First-principles data

At the HISS level, AgNi2Ga [P4/mmm] (on the lattice of PdNi2Ga) (remark: doubtful: it relaxed to a cell whose proportions differ from the given one's by over 8%) shows a DOS within ~0.2 eV of E_F of 0.385 states/eV per atom, a spin polarisation near the Fermi level of -32.01 % and a largest local magnetic moment (spin contribution) of 0.508 Bohr magnetons. At the DFT (PBEsol) level, LaRh2PtB [P4/mmm] (in the YRh2PtB lattice) shows a lowest q = 0 optical phonon frequency ν_opt (minus sign if imaginary) of 71.20 cm^-1. According to HSE06 hybrid DFT, TaRh5 [P-62m] has a DOS within ~0.2 eV of E_F of 0.800 states/eV per atom. According to HSE06 hybrid DFT, LaRh2B2O [I4/mmm] (+1.5% shear strain between [110] and [001]) has a calculated bandgap energy of 0.0 eV. According to TM, InAuSb2 [Cmmm] has an average volume per atom of 25 A^3/atom. At the DFT (PBEsol) level, HgZn3SeTe3 [R3m] (in the HgZn3STe3 lattice) (remark: without LO-TO splitting) shows a highest Γ-point phonon frequency of 224 cm^-1. According to MACE-MPA-0 (machine-learned potential), Rb5AgO2Te [P4/mmm] has an elastic stiffness coefficient c44 of 5.76 GPa, a Γ-point frequency of the computational cell's topmost phonon branch of 504.2 cm^-1, a Poisson's ratio ν_H in the Hill approximation of 0.307, a longitudinal sound velocity v_l (polycrystalline) of 2.928 km/s, a polycrystalline transverse sound velocity of 1.545 km/s and a θ_D from the mean sound velocity of 157.5 K. According to PET-OMAD-S (machine-learned potential), Bi4AsPSe3S [Cm] has a bulk modulus of 37 GPa. At the SCAN+rVV10 level, Sc4LiCu [Cmmm] (remark: doubtful: a missing or small moment may come from starting with too little spin, or none) shows a magnetic moment per atom of 0.1 μ_B/atom. According to PBEsol+D3, In6AsP3Sb2 [P1] (remark: doubtful: it includes the strain energy of another functional's geometry) has an enthalpy of formation of -0.1 eV per atom. At the r2SCAN meta-GGA level, Li2Be2PAs [P4mm] shows an average volume per atom of 14 A^3/atom. According to r2SCAN meta-GGA, CaMgLa2 [Fm-3m] has an electron-phonon coupling parameter of 0.494 and an average distance an electron travels between collisions at room temperature of 3.296 nm. At the DFT (PBEsol) level, NiS [Fm-3m] shows a crystal density of 5.977 g/cm3, a mean nearest-neighbor separation of 2.327 Å, a cell parameter a of 4.655 Å and a closest interatomic contact involving nickel of 2.327 Å. In the lab, NiS (millerite, R3m) shows a density of 5.36 g/cm³. At the HSE06 hybrid DFT level, YTiSb [P4/nmm] shows an enthalpy of formation of -0.9 eV per atom. According to PET-OMAD-S (machine-learned potential), HfAgSn2 [P4/mmm] has an average volume per atom of 21 A^3/atom. At the r2SCAN meta-GGA level, Hg2Pb2Te3Se [Fmm2] shows a crystal density of 6.699 g/cm3, a mean nearest-neighbor separation of 2.834 Å, a cell parameter a of 9.331 Å, a b of 9.644 Å, a c-axis lattice parameter of 14.08 Å and an average bond length from Se to its 4 closest atoms of 2.840 Å.